Simulation summary

[PET-OMAD-S (machine-learned potential)] Rb2CdGeTe4 in I-42m, #121: bulk modulus = 18 GPa
[PET-OMat-S (machine-learned potential)] WTi2Ge3 in Amm2: bulk modulus = 131 GPa